First-principles data

According to rev-vdW-DF2, EtSH adsorbed on bare tetragonal W2N(001), of the β-Mo2N type (intact molecule, surface coverage 0.68 nm^-2) (remark: the surface is metastable, as it has a lower form; at best metastable, as a reacted form is lower in r2SCAN+rVV10) has a shortest bond from adsorbate S to surface W of 2.48 Å.